crystal	space group	method	reflectance (450 nm) [%]	reflectance (550 nm) [%]	reflectance (633 nm) [%]	reflectance (650 nm) [%]
CuSiP<sub>2</sub>	#122	r²SCAN	26	12	27	35
Y3PdAg2In3	P-62m	r²SCAN	42	49	51	52
intermetallic HfPtAl<sub>2</sub>	#63	r²SCAN	53	54	56	56
intermetallic CaGa<sub>2</sub>Al	#63	r²SCAN	66	60	57	58
Ba5Si6	Cmmm	r²SCAN	39	35	36	35
copper nickel fluoride CuNiF<sub>2</sub>	#166	r²SCAN+U+rVV10	34	31	34	35
intermetallic YHfIr	#62	r²SCAN	41	44	47	47
BaPtAsO<sub>6</sub>	#149	r²SCAN	13	12	16	17
intermetallic VNi<sub>7</sub>	#225	r²SCAN	67	69	72	74
intermetallic Mg<sub>5</sub>PdIn<sub>2</sub>	#139	r²SCAN	78	80	80	80
scandium molybdenum arsenide Sc<sub>6</sub>MoAs<sub>2</sub>	#189	r²SCAN	43	45	57	58
intermetallic ScNi<sub>2</sub>Al<sub>2</sub>	#129	r²SCAN	49	48	50	52
intermetallic Ba<sub>2</sub>Cu<sub>3</sub>Au	#69	r²SCAN	48	46	51	52
intermetallic ScPdAl<sub>3</sub>	#62	r²SCAN	54	51	54	55
intermetallic Pd<sub>8</sub>In<sub>2</sub>Sn	#71	r²SCAN	57	61	61	61
intermetallic Ba<sub>8</sub>RhAu<sub>2</sub>Ga	#65	r²SCAN	44	57	60	59
intermetallic BaPd<sub>6</sub>Ga<sub>12</sub>	#166	r²SCAN	66	61	63	64
Zr4SnSbN2	P-6m2	r²SCAN	54	56	53	53
intermetallic WPt<sub>9</sub>Zn<sub>2</sub>	#123	r²SCAN	64	66	68	67
intermetallic FeNiPd<sub>6</sub>	#123	r²SCAN	64	68	73	74
intermetallic Fe<sub>3</sub>AuAl<sub>4</sub>	#123	r²SCAN	43	47	52	52
magnesium aluminum sulfide Mg<sub>6</sub>AlS<sub>8</sub>	#225	r²SCAN	13	10	8	7
intermetallic Sc<sub>2</sub>Al	#194	r²SCAN	42	45	50	51
Sr2Pt3AgAs4	P-4m2	r²SCAN	32	41	57	59